Calculations on TlBiSb (Imm2) with r2SCAN+rVV10 yield a density of 9.35 g/cm³, an energy above competing phases of 51 meV/atom, a cohesive energy of 2.51 eV/atom and a states at Fermi level of 0.49 per eV per atom.
With DFT-r2SCAN, we obtain for the O6PoTi2 (101) surface (Pnma) a surface energy of 0.85 J/m2.